Simulation summary

Sn2Co4Fe3 in #164; SevenNet-l3i5 (machine-learned potential); heat of formation -0.03 eV/atom
Ga4Al2AsSb5 in C2, -0.5% biaxial strain in the (001) plane; DFT (PBEsol); hole eff. mass (directional harmonic avg.) 0.092 m0; E_strained − E_unstrained 0.528 meV/atom; avg. in-plane stress (+ = tension) -0.524 GPa
PdBaSiGe2 in #107; r2SCAN+rVV10 (remark: doubtful: it includes the strain energy of another functional's geometry); heat of formation -0.58 eV/atom
Cu4Y3Ge4 in #71, +3% [001] uniaxial strain; PET-OMat-S (machine-learned potential); E_strained − E_unstrained 8.233 meV/atom; uniaxial tensile stress (negative in compression) 4.829 GPa
Hg2Cd2SeTe3 in #8; PET-OMat-S (machine-learned potential); polycrystalline shear wave velocity 1.435 km s⁻¹; Debye temperature from elastic constants 146.5 K
NiLuF5 in #15; PBEsol+DMFT; largest long-lived d-shell local moment in the paramagnetic state 1.929 Bohr magnetons; max. instantaneous d moment 1.947 Bohr magnetons
ZrK2F4Br2 in #139; SevenNet-0 (machine-learned potential); polycrystalline shear modulus in the Voigt-Reuss-Hill approximation 3.96 GPa; isotropic Young's modulus in the Voigt–Reuss–Hill (VRH) scheme 10.91 GPa; ν_H 0.378; polycrystalline longitudinal sound velocity 2.636 km s⁻¹; polycrystalline shear wave velocity 1.168 km s⁻¹; Debye temperature from elastic constants 132.9 K
BaSBr in #12; r2SCAN meta-GGA; heat of formation -2.02 eV/atom
Tl3Ti2 in #43; r2SCAN meta-GGA (remark: doubtful); longest Tl bond length in the first coordination shell 3.437 Å
Ca2LiNaI6 in #146; PET-OMat-S (machine-learned potential); second-order elastic constant C44 8.65 GPa; ν_H 0.303; polycrystalline longitudinal sound velocity 2.609 km s⁻¹; polycrystalline shear wave velocity 1.386 km s⁻¹; Debye temperature from elastic constants 136.6 K
Pb4Bi4Se5Te5 in Pm, +2.4% biaxial strain in the (001) plane; HSE06@PBE; computed lowest direct bandgap 0.887 eV
PbHgSeTe in #160; DFT (PBEsol); atomic volume 36.0 A^3/atom